Simulation summary

r²SCAN+rVV10 gives the reaction O2 → O* + O* (dissociative adsorption) on adsorbate-free Ta(110) (surface cell area 1.23 nm²) (remark: this method missed its lab check on barriers; no saddle was found) an activation energy from the start of the reaction path of 0.00 eV.
rev-vdW-DF2//r²SCAN+rVV10 gives the etch step (*Si)(*SiH)2SiH + NF2(g) → (*Si)(*SiH)2Si• + NHF2(g) (NF2• taking H) on Si(110) with a single hydrogen atom chemisorbed on each first-layer silicon atom (1.25 nm² supercell) (remark: r2SCAN+rVV10 missed its lab check on barriers; semilocal DFT tends to lower or remove radicals' barriers) a forward barrier from the adsorbed state of 0.25 eV, a TS energy relative to isolated reactants of 0.14 eV, a reverse activation barrier with respect to the adsorbed final state of 0.25 eV and an overall E_a (max. rise from any state to a later one, incl. desorption) of 0.25 eV.
rev-vdW-DF2//r²SCAN+rVV10 predicts that the reaction OH* + HCOOH → O2CH* + H2O (surface group's replacement) on hydroxylated anatase TiO2(001) with 4.7 terminal OH/nm² (surface cell area 1.28 nm²) (remark: not checked against measurements; a higher saddle may lie on the way; the saddle covers only a later part of the step) has an E_a (relative to the adsorbed state) of 0.37 eV, an E_TS relative to separated reactants of -0.43 eV and an effective energy barrier including the desorption step (largest climb from any state to any later state) of 0.90 eV.
PBE0-D3(BJ) on r²SCAN+rVV10 geometries predicts that the reaction B-N + H2S → B-SH + H-N of one molecule with one B-N bond in a-BN with sp² hybridization (via the lowest-energy TS located among the bonds studied) (remark: barely checked against measurements; the glass is a bond-switching model; probably about 0.2 eV too low, to judge by coupled cluster on molecules) has a reaction barrier measured from the molecule's most stable state beside the bond of 0.59 eV.
RPBE//r²SCAN+rVV10 predicts that the reaction O-Hf(NMe2)3* + H2O → O-Hf(NMe2)2(OH)* + HNMe2 (co-reactant's ligand exchange; following O-H* + Hf(NMe2)4 → O-Hf(NMe2)3* + HNMe2; the grafted Hf is bonded to one O and one OH of the surface) on amorphous Ta2O5 surface bearing 4.7 OH groups per nm² (surface cell area 1.27 nm²) (remark: r2SCAN+rVV10 missed its lab check on barriers; a barrierless path may exist; a lower path may exist; one patch of a glass that a learned potential made; the starting surface has a lower form) has an E_a (relative to the adsorbed state) of 0.05 eV and an E_TS relative to separated reactants of -0.08 eV.
RPBE//r²SCAN+rVV10 gives the ligand transfer O* + SO2Cl2 → O-SO2Cl* + Cl*, which hands Cl to a top Sc atom (originally bonded to 5 O) on bare bixbyite Sc2O3(111) surface (surface unit cell of 1.67 nm²) (remark: not checked against measurements; the ligand ends on another atom) an activation energy E_a, referenced to the adsorbed state of 0.96 eV, a transition state energy with respect to the separated reactants of 1.02 eV, a reverse activation barrier, E_a,rev of 2.73 eV and a highest overall barrier between any state and a later state on the energy profile of 1.02 eV.
ωB97M-V//r²SCAN+rVV10 predicts that the reaction O-H* + O-Cu(hfac)* → (O)2Cu* + Hhfac (later ligand exchange; following O-H* + Cu(hfac)2 → O-Cu(hfac)* + Hhfac; the grafted Cu is bonded to one O and one OH of the surface) on amorphous SiO2 surface bearing 4.1 OH groups per nm² (surface cell area 1.45 nm²) (remark: r2SCAN+rVV10 missed its lab check on barriers; a higher saddle may lie on the way; a lower path may exist; may be largely strain; one patch of a glass that a learned potential made) has a ΔE‡ of 1.29 eV, an E_b,rev referenced to the adsorbed products of 0.38 eV and an effective energy barrier including the desorption step (largest climb from any state to any later state) of 1.84 eV.
r²SCAN+rVV10 gives the etch step HBr(g) → Br (on 3 Ti) + H (on 3 Ti) (HBr breaking its H-Br bond) on clean titanium-terminated TiN(111) surface (surface unit cell of 0.93 nm²) (remark: not checked against measurements; no saddle was found; r2SCAN+rVV10's magnetism here may be an artefact) an activation energy from the initial state of 0.00 eV.